We ran r2SCAN on a (0001) slab of hexagonal MnPt3 (P63/mmc) (film 4.5 angstroms in thickness) and found that its average DOS within approximately ±0.2 eV of the Fermi level is 0.749 states/eV per atom, its spin polarisation of the electronic states near the Fermi level is -8.75 % and its largest atomic spin magnetic moment is 4.356 μ_B.

We ran TASK on the (100) surface of YIr2P2 (P4/nmm) (4.1 Å film) and found that its average DOS within approximately ±0.2 eV of the Fermi level is 0.691 states/eV per atom.

We ran PBEsol on a (110) slab of tetragonal Fe5PtPd4 (P4/mmm) (film 7.6 angstroms in thickness) and found that its average DOS within approximately ±0.2 eV of the Fermi level is 0.997 states/eV per atom, its spin polarisation of the electronic states near the Fermi level is -64.14 % and its largest atomic spin magnetic moment is 3.164 μ_B.

When a (11-20)-oriented film of CaLa2Ir (ca. 8 Å thick, in the ordered crystal's own setting, outermost Ca sites occupied by Ba) is calculated with HISS, the average DOS within approximately ±0.2 eV of the Fermi level is 1.006 states/eV per atom.

We ran LDA on rhombohedral RuNi2Cu2 (R-3m) and found that its average DOS within approximately ±0.2 eV of the Fermi level is 0.879 states/eV per atom.

We ran r2SCAN on a (001) slab of orthorhombic ZrInSn (Cmcm) (film 6.2 angstroms in thickness) and found that its average DOS within approximately ±0.2 eV of the Fermi level is 0.670 states/eV per atom.

We ran HSE06 on a (010) slab of orthorhombic V4Pd (Fmmm) (film 6.4 angstroms in thickness) and found that its average DOS within approximately ±0.2 eV of the Fermi level is 0.734 states/eV per atom.

We ran LDA on a (11-20) slab of rhombohedral BaPdZnAl (R3m) (film 6.5 angstroms in thickness) and found that its average DOS within approximately ±0.2 eV of the Fermi level is 0.486 states/eV per atom.

We ran r2SCAN on the (010) surface of Sc3SiSe2 (Immm) (10.8 Å film) and found that its average DOS within approximately ±0.2 eV of the Fermi level is 0.291 states/eV per atom.

When a (001) slab of tetragonal FeAlGe (P4/nmm) (film 16.4 angstroms in thickness) is calculated with mTASK, the average DOS within approximately ±0.2 eV of the Fermi level is 0.463 states/eV per atom.

When tetragonal TaPdZn2 (P4/mmm) is calculated with WC, the average DOS within approximately ±0.2 eV of the Fermi level is 0.426 states/eV per atom and the mean Fermi velocity ⟨v_F⟩ is 5.511 10⁵ m/s.

We ran rev-vdW-DF2 on the (11-20) surface of TaCu2 (P6/mmm) (10.5 Å film) and found that its average DOS within approximately ±0.2 eV of the Fermi level is 0.767 states/eV per atom.